Computed values

- InGaZnO4 (amorphous), Zn atom (bonded to 4 O; 3.59 Å from the defect) at interstitial H (charge -1; as H on metal; nearest metals Ga at 1.6 Å, Zn at 1.7 Å, In at 2.9 Å, Zn at 3.0 Å and Zn at 3.5 Å): r²SCAN (remark: such values missed their lab check; a learned potential made the glass; usually not the lowest form at this charge; includes a lasting rearrangement of the glass) ⁶⁷Zn quadrupole coupling C_Q (eQV_zz/h) 27.4 MHz, quadrupolar asymmetry parameter ηQ 0.26